Computed values

We ran r²SCAN-D4/SMD//B3LYP-D4 on the aqueous oxidation of the Si-Si bond of SiH(NH2)2-SiH3 (a cluster model of silicon-rich nitride) by H2O2 (multistep oxidation in 1 M etchant with 3 extra explicit solvent waters) (remark: this method missed its lab check) and found that its Gibbs free energy of association of the separated reactants into the reactant complex at 25 °C is 10.5 kJ/mol, its free energy of the adduct intermediate relative to the isolated reactants at 25 °C is -22.4 kJ/mol, its G(TS2) − G(separated reactants) for Si–O bond making, Si–Si and O–O bond breaking and H transfer at 25 °C is -18.6 kJ/mol and its Gibbs free energy change from the separated reactants to the product complex at 25 °C is -567.7 kJ/mol.
We ran ωB97M-V/SMD//B3LYP-D4 on the aqueous cleavage of the Si-N bond of SiCl(OH)2-NHSiH3 (a cluster model of nitride with leftover Cl) by H2F3⁻ (3 added explicit waters, c(etchant) = 1 mol/L, along the associative path) (remark: this method missed its lab check) and found that its Gibbs free energy of association of the separated reactants into the reactant complex at 25 °C is 8.3 kJ/mol, its relative Gibbs energy of TS1 (Si-F bond forming and H transfer, 25 °C, separated reactants taken as zero) is 33.5 kJ/mol, its free energy of intermediate 1 (adduct) at 25 °C with respect to the separated reactants is -3.6 kJ/mol, its relative Gibbs energy of TS2 (hydrogen transfer, 25 °C, separated reactants as zero) is 13.0 kJ/mol, its G_rel of intermediate 2 (adduct, 25 °C, reference: reactants at infinite separation) is -20.1 kJ/mol and its relative Gibbs energy of TS3 (Si-N scission, 25 °C, separated reactants = 0) is -9.6 kJ/mol.
When the rupture of the Hf–O linkage of Hf(OSiH3)2(OH)–OSiH3 (a molecular model of hafnium silicate) on reaction with HCl in water (pathway with the new ligand coordinating to the metal first, 3 additional explicit waters, preformed etchant complex at 1 mol/L) is calculated with ωB97M-V/SMD//B3LYP-D4 (remark: this method missed its lab check; includes the metal's uptake of water; the metal may hold too few waters; forms with a further bridge, which can be much lower, were left out), the Gibbs free energy of association of the separated reactants into the reactant complex at 25 °C is -85.7 kJ/mol, the G(TS1) − G(separated reactants) for Hf–Cl formation at 25 °C is -43.6 kJ/mol, the free energy of intermediate 1 (bond not yet cleaved, new ligand other than water bound to the metal) at 25 °C with respect to the separated reactants is -85.0 kJ/mol, the G_rel of the 2nd TS (2 H transfers, T = 25 °C, zero at isolated reactants) is -42.6 kJ/mol, the Gibbs free energy change at 25 °C from the separated reactants to the second intermediate, with the bond intact and a new non-water ligand on the metal center is -48.8 kJ/mol and the relative Gibbs energy of TS3 (Hf-O scission, 25 °C, separated reactants = 0) is -23.3 kJ/mol.
We ran PBE0-D3(BJ)/SMD//B3LYP-D4 on the aqueous cleavage of the Si-H bond of Si(OSiH3)2(SiH3)-H (a cluster model of silicon's native oxide) by F⁻ with NH4⁺ (extra explicit H2O: 3, etchant: 1 mol/L, preassociated, mechanism: associative) (remark: this method missed its lab check) and found that its Gibbs free energy of association of the separated reactants into the reactant complex at 25 °C is 26.7 kJ/mol, its G(TS1) − G(separated reactants) for Si–F formation at 25 °C is 44.5 kJ/mol, its free energy of the adduct intermediate relative to the isolated reactants at 25 °C is 29.8 kJ/mol, its Gibbs energy of the second transition state relative to the separated reactants (Si-N forms, Si-H breaks and H transfer, 25 °C) is 58.0 kJ/mol and its Gibbs free energy change from the separated reactants to the product complex at 25 °C is -50.9 kJ/mol.
We ran ωB97M-V/C-PCM//B3LYP-D4 on Ge-N bond breaking by aqueous HF etchant on surface-oxidized Ge nitride (surface cluster model GeF3-NHGe(OH)3) (3 added explicit waters, c(etchant) = 1 mol/L, along the associative path) (remark: this method missed its lab check) and found that its Gibbs free energy of association of the separated reactants into the reactant complex at 25 °C is 24.6 kJ/mol, its relative Gibbs energy of TS1 (Ge-O bond forming and H transfer, 25 °C, separated reactants taken as zero) is 28.0 kJ/mol, its free energy of intermediate 1 (adduct) at 25 °C with respect to the separated reactants is 5.1 kJ/mol, its G_rel of intermediate 2 (adduct, 25 °C, reference: reactants at infinite separation) is 29.0 kJ/mol, its relative free energy ΔG of the adduct INT3 at 25 °C with the separated reactants as reference is -8.4 kJ/mol and its fourth-TS Gibbs energy measured from the separated reactants, Ge-F forms and H transfer, 25 °C is -2.1 kJ/mol.
We ran LC-ωPBE-D3(BJ)/SMD//B3LYP-D4 on the aqueous cleavage of the Si-Si bond of Si(OH)F-Si on an edge of a ten-atom cage cut from silicon and capped with H, as on a (100) face (a cluster model of silicon) by F⁻ with NH4⁺ (3 further explicit waters, etchant at 1 mol/L, its parts already together, associative path) (remark: this method missed its lab check) and found that its Gibbs free energy of association of the separated reactants into the reactant complex at 25 °C is 14.4 kJ/mol, its free energy of intermediate 1 (adduct) at 25 °C with respect to the separated reactants is 4.7 kJ/mol, its ΔG‡ of TS2 (Si–Si scission, 25 °C) measured from the separated reactants is 50.8 kJ/mol, its G(INT2) − G(separated reactants) at 25 °C (bond broken, new group on the center) is 43.5 kJ/mol, its ΔG(TS3, H transfer) vs. separated reactants at 25 °C is 41.2 kJ/mol and its Gibbs free energy change from the separated reactants to the product complex at 25 °C is -58.3 kJ/mol.
When the aqueous oxidation of the Si-Ge bond of SiH2-Ge on an edge of a ten-atom cage cut from silicon and capped with H, as on a (100) face, with Si elsewhere (a cluster model of SiGe) by peracetic acid (one-step oxidation, [etchant] = 1 M, 3 extra explicit H2O) is calculated with ωB97M-V/SMD//B3LYP-D4 (remark: this method missed its lab check), the Gibbs free energy of association of the separated reactants into the reactant complex at 25 °C is 22.1 kJ/mol and the Gibbs free energy change from the separated reactants to the product complex at 25 °C is -380.3 kJ/mol.
We ran ωB97M-V/SMD//B3LYP-D4 on SiF3–OSi(OH)F2 + H2O (aqueous Si–O cleavage assisted by H3PO4, SiO2 cluster model) (3 added explicit waters, c(etchant) = 1 mol/L, along the associative path) (remark: this method missed its lab check) and found that its Gibbs free energy of association of the separated reactants into the reactant complex at 25 °C is 3.3 kJ/mol, its free energy of intermediate 1 (adduct) at 25 °C with respect to the separated reactants is 7.4 kJ/mol, its relative Gibbs energy of TS2 (hydrogen transfer, 25 °C, separated reactants as zero) is 8.6 kJ/mol, its G_rel of intermediate 2 (adduct, 25 °C, reference: reactants at infinite separation) is 0.0 kJ/mol, its relative free energy ΔG of the adduct INT3 at 25 °C with the separated reactants as reference is 32.6 kJ/mol and its ΔG(TS4) vs. separated reactants (Si–O cleavage, 25 °C) is 37.8 kJ/mol.
When aqueous-phase scission of the Si-N linkage of the cluster Si(NHSiH3)2(OH)-NHSiH3 (model for Si3N4) by H2O2, keeping the O-O bond of H2O2 unbroken (3 added explicit waters, c(etchant) = 1 mol/L, along the associative path) is calculated with r²SCAN-D4/SMD//B3LYP-D4 (remark: this method missed its lab check), the Gibbs free energy of association of the separated reactants into the reactant complex at 25 °C is 14.8 kJ/mol, the G(TS1) − G(separated reactants) for Si–O formation at 25 °C is 83.0 kJ/mol, the free energy of the adduct intermediate relative to the isolated reactants at 25 °C is 32.5 kJ/mol, the Gibbs free energy of TS2 (Si–N bond cleavage) relative to the separated reactants at 25 °C is 35.4 kJ/mol and the Gibbs free energy change from the separated reactants to the product complex at 25 °C is -7.7 kJ/mol.
We ran LC-ωPBE-D3(BJ)/SMD//B3LYP-D4 on the aqueous etch step in which acetic acid breaks the Sn-O bond of the SnO2 model cluster Sn(OH)3-OSn(OH)3 (explicit solvation by 3 further H2O, 1 mol dm⁻³ etchant, mechanism in which the metal first coordinates the new ligand) (remark: this method missed its lab check; includes the metal's uptake of water; the metal may hold too few waters; forms with a further bridge, which can be much lower, were left out) and found that its Gibbs free energy of association of the separated reactants into the reactant complex at 25 °C is -78.9 kJ/mol, its G(TS1) − G(separated reactants) for Sn–O formation at 25 °C is -59.0 kJ/mol, its relative free energy of the pre-cleavage intermediate carrying a new non-aqua ligand on the metal (25 °C, sum of isolated reactants set to zero) is -104.9 kJ/mol, its G_rel of transition state 2 (H transfer and Sn–O bond rupture, 25 °C, zero at the isolated reactants) is -59.3 kJ/mol and its Gibbs free energy change from the separated reactants to the product complex at 25 °C is -89.8 kJ/mol.
We ran PBE0-D3(BJ)/SMD//B3LYP-D4 on the aqueous acid etch step on an oxidized Hf nitride surface (cluster Hf(OH)3-NH2, Hf-N bond hydrolyzed with H3O⁺) (3 additional explicit water molecules, 1 M etchant, hydrolysis) (remark: this method missed its lab check; includes the metal's uptake of water; the metal may hold too few waters) and found that its Gibbs free energy of association of the separated reactants into the reactant complex at 25 °C is -121.7 kJ/mol, its free energy barrier to Hf–N bond breaking measured from the isolated reactants at 25 °C is -71.5 kJ/mol and its Gibbs free energy change from the separated reactants to the product complex at 25 °C is -134.2 kJ/mol.
We ran ωB97M-V/C-PCM//B3LYP-D4 on the aqueous-phase attack of the H2PO4⁻ ion that cleaves the Si–N bond of Si(NH2)(OH)2-N(SiH3)2 (a cluster representing silicon nitride) (3 added explicit waters, c(etchant) = 1 mol/L, along the associative path) (remark: this method missed its lab check) and found that its Gibbs free energy of association of the separated reactants into the reactant complex at 25 °C is 10.4 kJ/mol, its G(TS1) − G(separated reactants) for Si–O formation at 25 °C is 35.9 kJ/mol, its free energy of intermediate 1 (adduct) at 25 °C with respect to the separated reactants is -10.7 kJ/mol, its relative Gibbs energy of TS2 (hydrogen transfer, 25 °C, separated reactants as zero) is 25.4 kJ/mol, its G_rel of intermediate 2 (adduct, 25 °C, reference: reactants at infinite separation) is 28.1 kJ/mol and its relative Gibbs energy of TS3 (Si-N scission, 25 °C, separated reactants = 0) is 32.1 kJ/mol.
We ran ωB97M-V/SMD//B3LYP-D4 on the aqueous oxidation of the Si-Si bond of SiF3-SiH2PH2 (a cluster model of phosphorus-doped silicon) by HO2⁻ (3 further explicit waters, etchant at 1 mol/L, multistep oxidation) (remark: this method missed its lab check) and found that its Gibbs free energy of association of the separated reactants into the reactant complex at 25 °C is 15.5 kJ/mol, its free energy of the adduct intermediate relative to the isolated reactants at 25 °C is -58.6 kJ/mol, its Gibbs energy of the second transition state relative to the separated reactants (2 Si-O bonds form, Si-Si breaks, O-O breaks and H transfer, 25 °C) is -21.9 kJ/mol and its Gibbs free energy change from the separated reactants to the product complex at 25 °C is -610.6 kJ/mol.
When Mo–O bond scission in MoO2(OH)-OMoO2OH, a molecular model of MoO3, via acidic hydrolysis with H3O⁺ in water (3 additional explicit water molecules, 1 M etchant, hydrolysis) is calculated with ωB97M-V/C-PCM//B3LYP-D4 (remark: this method missed its lab check; includes the metal's uptake of water; the metal may hold too few waters; forms with a further bridge, which can be much lower, were left out), the Gibbs free energy of association of the separated reactants into the reactant complex at 25 °C is 8.3 kJ/mol, the free energy barrier to Mo–O bond breaking measured from the isolated reactants at 25 °C is 34.8 kJ/mol and the Gibbs free energy change from the separated reactants to the product complex at 25 °C is 23.3 kJ/mol.
When aqueous Si-O hydrolysis of low-k OSG (cluster model Si(CH3)F2-OSiH3) (neat H₂O, associative path, 3 added explicit H₂O) is calculated with r²SCAN-D4/SMD//B3LYP-D4 (remark: this method missed its lab check), the Gibbs free energy of association of the separated reactants into the reactant complex at 25 °C is 20.7 kJ/mol, the G(TS1) − G(separated reactants) for Si–O formation at 25 °C is 45.3 kJ/mol, the free energy of the adduct intermediate relative to the isolated reactants at 25 °C is 41.4 kJ/mol, the free energy at 25 °C of the transition state TS2 for Si–O cleavage with 3-fold H transfer relative to the reactants at infinite separation is 60.4 kJ/mol and the Gibbs free energy change from the separated reactants to the product complex at 25 °C is 23.2 kJ/mol.
We ran PBE0-D3(BJ)/SMD//B3LYP-D4 on aqueous-phase scission of the silicon–oxygen bond in Si(OSiH3)3-OSiH3 (a molecular model for SiO2) by the H2F3⁻ ion (3 added explicit waters, c(etchant) = 1 mol/L, along the associative path) (remark: this method missed its lab check) and found that its Gibbs free energy of association of the separated reactants into the reactant complex at 25 °C is 40.0 kJ/mol, its G(TS1) − G(separated reactants) for Si–F formation at 25 °C is 61.8 kJ/mol, its free energy of intermediate 1 (adduct) at 25 °C with respect to the separated reactants is 44.3 kJ/mol, its relative Gibbs energy of TS2 (hydrogen transfer, 25 °C, separated reactants as zero) is 59.2 kJ/mol, its G_rel of intermediate 2 (adduct, 25 °C, reference: reactants at infinite separation) is 55.9 kJ/mol and its relative Gibbs energy of TS3 (Si-O scission, 25 °C, separated reactants = 0) is 61.5 kJ/mol.
When the Si–N bond-breaking reaction of SiH(OH)2-NHSiH3 (a cluster representing silicon nitride) with F⁻ and NH4⁺ in water (extra explicit H2O: 3, etchant: 1 mol/L, preassociated, mechanism: associative) is calculated with ωB97M-V/C-PCM//B3LYP-D4 (remark: this method missed its lab check), the Gibbs free energy of association of the separated reactants into the reactant complex at 25 °C is 16.0 kJ/mol, the G(TS1) − G(separated reactants) for Si–F formation at 25 °C is 37.4 kJ/mol, the free energy of intermediate 1 (adduct) at 25 °C with respect to the separated reactants is 25.2 kJ/mol, the relative Gibbs energy of TS2 (hydrogen transfer, 25 °C, separated reactants as zero) is 52.0 kJ/mol, the G_rel of intermediate 2 (adduct, 25 °C, reference: reactants at infinite separation) is 16.7 kJ/mol and the relative Gibbs energy of TS3 (Si-N scission and H transfer, 25 °C, separated reactants = 0) is 22.0 kJ/mol.
When Si-H oxidation of SiF3-H by H2SO5(aq) (stepwise oxidation by 1 molar preassociated etchant with 3 added explicit waters) is calculated with r²SCAN-D4/SMD//B3LYP-D4 (remark: this method missed its lab check), the Gibbs free energy of association of the separated reactants into the reactant complex at 25 °C is 28.6 kJ/mol, the relative Gibbs energy of TS1 (Si-O bond forming and H transfer, 25 °C, separated reactants taken as zero) is 45.6 kJ/mol, the free energy of the adduct intermediate relative to the isolated reactants at 25 °C is 39.1 kJ/mol, the Gibbs free energy of TS2 (H–O formation, Si–H and O–O cleavage, H transfer) relative to the separated reactants at 25 °C is 50.1 kJ/mol and the Gibbs free energy change from the separated reactants to the product complex at 25 °C is -429.8 kJ/mol.
When H3O⁺-mediated hydrolysis of the Si–C bond of the SiC or SiCO model cluster SiF3-CH2Si(OH)3 in water (3 added explicit waters, c(etchant) = 1 mol/L, along the associative path) is calculated with LC-ωPBE-D3(BJ)/SMD//B3LYP-D4 (remark: this method missed its lab check; probably too high, as the hydronium must stay beside the bond), the Gibbs free energy of association of the separated reactants into the reactant complex at 25 °C is 35.0 kJ/mol, the relative Gibbs energy of TS1 (Si-O bond forming and H transfer, 25 °C, separated reactants taken as zero) is 111.7 kJ/mol, the free energy of the adduct intermediate relative to the isolated reactants at 25 °C is 74.1 kJ/mol, the ΔG‡(TS2) with respect to the separated reactants for Si–C scission with H transfer at 25 °C is 183.7 kJ/mol and the Gibbs free energy change from the separated reactants to the product complex at 25 °C is -29.2 kJ/mol.
We ran LC-ωPBE-D3(BJ)/SMD//B3LYP-D4 on the aqueous cleavage of the Si-Si bond of SiH(OH)2-SiH3 (a cluster model of silicon) by water (helped by H3PO4) (3 further explicit waters, etchant at 1 mol/L, direct path with no adduct) (remark: this method missed its lab check) and found that its Gibbs free energy of association of the separated reactants into the reactant complex at 25 °C is 23.4 kJ/mol, its ΔG(separated reactants → TS, 25 °C) for concerted Si–O formation, Si–Si cleavage and 2 H transfers is 116.3 kJ/mol and its Gibbs free energy change from the separated reactants to the product complex at 25 °C is -85.1 kJ/mol.
We ran PBE0-D3(BJ)/SMD//B3LYP-D4 on the aqueous oxidation of the Si-Ge bond of SiH-Ge at a corner of a ten-atom cage cut from silicon and capped with H, as on a (111) face, with Si elsewhere (a cluster model of SiGe) by peracetic acid (3 further explicit waters, etchant at 1 mol/L, one-step oxidation) (remark: this method missed its lab check) and found that its Gibbs free energy of association of the separated reactants into the reactant complex at 25 °C is 22.1 kJ/mol, its transition-state Gibbs free energy relative to separated reactants, Si-O and Ge-O formation, Si-Ge and O-O cleavage and H transfer at 25 °C is 106.5 kJ/mol and its Gibbs free energy change from the separated reactants to the product complex at 25 °C is -357.3 kJ/mol.
When the aqueous cleavage of the Si-Si bond of SiH(NH2)2-SiH3 (a cluster model of silicon-rich nitride) by water (3 further explicit waters, in pure water, associative path) is calculated with ωB97M-V/SMD//B3LYP-D4 (remark: this method missed its lab check), the Gibbs free energy of association of the separated reactants into the reactant complex at 25 °C is 18.8 kJ/mol, the Gibbs energy change at 25 °C on going from the separated reactants to transition state 1 (Si-O formation accompanied by 2 H transfers) is 74.7 kJ/mol, the free energy of intermediate 1 (adduct) at 25 °C with respect to the separated reactants is -5.8 kJ/mol, the relative Gibbs energy of TS2 (hydrogen transfer, 25 °C, separated reactants as zero) is 23.9 kJ/mol, the G_rel of intermediate 2 (adduct, 25 °C, reference: reactants at infinite separation) is 3.9 kJ/mol and the Gibbs free energy of TS3 (Si-O bond formation) relative to the separated reactants at 25 °C is 38.5 kJ/mol.
We ran ωB97M-V/SMD//B3LYP-D4 on the aqueous cleavage of the Ge-Ge bond of GeH2(OH)-GeH3 (a cluster model of germanium) by HF2⁻ with NH4⁺ (3 further explicit waters, etchant at 1 mol/L, its parts already together, direct path with no adduct) (remark: this method missed its lab check) and found that its Gibbs free energy of association of the separated reactants into the reactant complex at 25 °C is 25.6 kJ/mol, its Gibbs energy of TS1 with respect to the separated reactants at 25 °C, step with Ge-F bond formation, Ge-Ge bond scission and 2 H transfers is 131.3 kJ/mol, its free energy at 25 °C of the bond-cleaved intermediate with a new group on the centre, relative to the isolated reactants is 121.3 kJ/mol, its relative Gibbs energy of TS2 (hydrogen transfer, 25 °C, separated reactants as zero) is 123.7 kJ/mol and its Gibbs free energy change from the separated reactants to the product complex at 25 °C is -4.2 kJ/mol.
When the aqueous cleavage of the In-O bond of InF2(H2O)-OIn(OH)2(H2O) (a cluster model of In2O3) by F⁻ (3 further explicit waters, etchant at 1 mol/L, a path on which the metal first binds the new group) is calculated with ωB97M-V/C-PCM//B3LYP-D4 (remark: this method missed its lab check; includes the metal's uptake of water; the metal may hold too few waters; forms with a further bridge, which can be much lower, were left out), the Gibbs free energy of association of the separated reactants into the reactant complex at 25 °C is -104.5 kJ/mol and the Gibbs free energy change from the separated reactants to the product complex at 25 °C is -87.3 kJ/mol.
We ran LC-ωPBE-D3(BJ)/SMD//B3LYP-D4 on aqueous silicon–hydrogen bond oxidation in the SiH(SiH3)2–H cluster model of Si with HO2⁻ as the oxidant (without extra explicit H₂O, c(etchant) = 1 mol/L, stepwise oxidation route) (remark: this method missed its lab check; with so few waters the separated reactants lie too high, so the etchant seems too reactive) and found that its Gibbs free energy of association of the separated reactants into the reactant complex at 25 °C is 25.8 kJ/mol, its free energy of the adduct intermediate relative to the isolated reactants at 25 °C is 1.3 kJ/mol, its relative Gibbs energy of TS2 at 25 °C (forming H–O, breaking Si–H and O–O, separated reactants = 0) is 78.5 kJ/mol and its Gibbs free energy change from the separated reactants to the product complex at 25 °C is -422.8 kJ/mol.
We ran ωB97M-V/C-PCM//B3LYP-D4 on the aqueous cleavage of the Si-O bond of Si(CH2OH)(OH)2-OSiH3 (a cluster model of a low-k film or a silane's monolayer) by water (helped by H3PO4) (3 further explicit waters, etchant at 1 mol/L, associative path) (remark: this method missed its lab check) and found that its Gibbs free energy of association of the separated reactants into the reactant complex at 25 °C is 7.4 kJ/mol, its free energy of the adduct intermediate relative to the isolated reactants at 25 °C is 77.4 kJ/mol, its G_rel of transition state 2 (H transfer and Si–O bond rupture, 25 °C, zero at the isolated reactants) is 74.0 kJ/mol and its Gibbs free energy change from the separated reactants to the product complex at 25 °C is 20.2 kJ/mol.
When hydrolytic cleavage of the indium–arsenic bond of the InAs model compound In(OH)2(H2O)-AsH2 by H2O in an aqueous medium (hydrolysis in pure H₂O, 4 explicit waters in addition to the reactants) is calculated with r²SCAN-D4/SMD//B3LYP-D4 (remark: this method missed its lab check; includes the metal's uptake of water; the metal may hold too few waters), the Gibbs free energy of association of the separated reactants into the reactant complex at 25 °C is -20.5 kJ/mol, the ΔG‡ of the first step (H transfer) measured from the separated reactants at 25 °C is 70.1 kJ/mol, the ΔG(separated reactants → intermediate) at 25 °C (bond intact, no new groups on the metal other than aqua ligands) is 29.0 kJ/mol and the Gibbs free energy change from the separated reactants to the product complex at 25 °C is 32.0 kJ/mol.
When the aqueous cleavage of the Si-C bond of Si(OH)3-CH2Si(OH)3 (a cluster model of SiC or SiCO) by F⁻ (3 further explicit waters, etchant at 1 mol/L, associative path) is calculated with PBE0-D3(BJ)/SMD//B3LYP-D4 (remark: this method missed its lab check), the Gibbs free energy of association of the separated reactants into the reactant complex at 25 °C is 2.6 kJ/mol, the G(TS1) − G(separated reactants) for Si–F formation at 25 °C is 40.0 kJ/mol, the free energy of the adduct intermediate relative to the isolated reactants at 25 °C is 38.3 kJ/mol, the ΔG‡(TS2) with respect to the separated reactants for Si–C scission with H transfer at 25 °C is 123.7 kJ/mol and the Gibbs free energy change from the separated reactants to the product complex at 25 °C is -65.9 kJ/mol.
We ran ωB97M-V/C-PCM//B3LYP-D4 on F⁻-induced Ti–N scission under aqueous conditions in the TiF3-NHTi(OH)3 cluster model of an oxidized titanium nitride surface (explicit solvation by 3 further H2O, 1 mol dm⁻³ etchant, mechanism in which the metal first coordinates the new ligand) (remark: this method missed its lab check; includes the metal's uptake of water; the metal may hold too few waters; forms with a further bridge, which can be much lower, were left out) and found that its Gibbs free energy of association of the separated reactants into the reactant complex at 25 °C is -90.2 kJ/mol, its G(TS1) − G(separated reactants) for Ti–F formation at 25 °C is -53.1 kJ/mol, its relative free energy of the pre-cleavage intermediate carrying a new non-aqua ligand on the metal (25 °C, sum of isolated reactants set to zero) is -119.9 kJ/mol and its Gibbs free energy change from the separated reactants to the product complex at 25 °C is -173.7 kJ/mol.
We ran r²SCAN-D4/SMD//B3LYP-D4 on Si–O bond cleavage in Si(CH2Cl)(CH3)2-OSiH3 (silylated oxide or low-k film cluster model) by HF2⁻ in aqueous solution (3 added explicit waters, c(etchant) = 1 mol/L, along the associative path) (remark: this method missed its lab check) and found that its Gibbs free energy of association of the separated reactants into the reactant complex at 25 °C is 28.2 kJ/mol, its Gibbs energy change at 25 °C on going from the separated reactants to transition state 1 (Si-F formation accompanied by 2 H transfers) is 72.5 kJ/mol, its free energy of the adduct intermediate relative to the isolated reactants at 25 °C is 69.0 kJ/mol and its Gibbs free energy change from the separated reactants to the product complex at 25 °C is 27.6 kJ/mol.
We ran LC-ωPBE-D3(BJ)/SMD//B3LYP-D4 on the bond-cleaving attack of HF, accompanied by HCl, on the Si–N bond of the Si3N4 cluster model Si(NH2)2(OH)-NH2 in water (extra explicit H2O: 3, etchant: 1 mol/L, preassociated, mechanism: associative) (remark: this method missed its lab check) and found that its Gibbs free energy of association of the separated reactants into the reactant complex at 25 °C is -38.7 kJ/mol, its G(TS1) − G(separated reactants) for Si–O formation at 25 °C is -29.1 kJ/mol, its free energy of intermediate 1 (adduct) at 25 °C with respect to the separated reactants is -64.0 kJ/mol, its G_rel of the 2nd TS (2 H transfers, T = 25 °C, zero at isolated reactants) is -47.7 kJ/mol, its G_rel of intermediate 2 (adduct, 25 °C, reference: reactants at infinite separation) is -99.0 kJ/mol and its Gibbs energy ΔG of transition state 3 (involving 2 hydrogen transfers) at 25 °C referenced to the reactants at infinite separation is -84.1 kJ/mol.
When the aqueous cleavage of the Si-O bond of Si(OH)F2-OH by HF2⁻ with NH4⁺ (extra explicit H2O: 3, etchant: 1 mol/L, preassociated, mechanism: associative) is calculated with r²SCAN-D4/SMD//B3LYP-D4 (remark: this method missed its lab check), the Gibbs free energy of association of the separated reactants into the reactant complex at 25 °C is 2.5 kJ/mol, the relative Gibbs energy of TS1 (Si-F bond forming and H transfer, 25 °C, separated reactants taken as zero) is 22.8 kJ/mol, the free energy of intermediate 1 (adduct) at 25 °C with respect to the separated reactants is -14.2 kJ/mol, the G_rel of intermediate 2 (adduct, 25 °C, reference: reactants at infinite separation) is -2.2 kJ/mol, the relative Gibbs energy of TS3 (Si-O scission, 25 °C, separated reactants = 0) is 21.3 kJ/mol and the Gibbs free energy change from the separated reactants to the product complex at 25 °C is -23.6 kJ/mol.